DFT results

c-BN, carbon incorporated on the nitrogen sublattice adjacent to carbon incorporated on the nitrogen sublattice, charge +1, spin 1/2, about C2v symmetry, nucleus: N with 4 B at 1.51 to 1.59 Å, 2.74 Å from the atom with the most spin, mean of 4 alike by r2SCAN on HSE06 geometries -> quadrupolar coupling constant CQ for nitrogen-14 0.39 MHz, spin-up minus spin-down electron count in the atom's Voronoi cell 0.018 electrons
AlN, yttrium incorporated on the aluminum sublattice adjacent to the nitrogen self-interstitial, charge +2, spin 1/2, about C1 symmetry, nucleus: N with 4 Al at 1.86 to 1.89 Å, 2.69 Å from the atom with the most spin by r2SCAN on HSE06 geometries -> quadrupolar coupling constant CQ for nitrogen-14 0.32 MHz, spin-up minus spin-down electron count in the atom's Voronoi cell 0.055 electrons
wurtzite GaN [P63mc], B on Ga's site next to Mg on Ga's site, charge 0, spin 1/2, about C1 symmetry, nucleus: N with 3 Ga at 1.93 to 1.94 Å, with the most spin by r2SCAN on HSE06 geometries -> quadrupolar coupling constant CQ for nitrogen-14 4.13 MHz, spin-up minus spin-down electron count in the atom's Voronoi cell 0.786 electrons
β-Si3N4, interstitial rhodium, charge -2, spin 1/2, about C3h symmetry, nucleus: N with 3 Si at 1.73 to 1.78 Å and 1 Rh at 2.55 Å, 2.55 Å from the atom with the most spin, mean of 3 alike by r2SCAN on HSE06 geometries (remark: this charge is never the stable one) -> quadrupolar coupling constant CQ for nitrogen-14 -1.65 MHz, spin-up minus spin-down electron count in the atom's Voronoi cell 0.056 electrons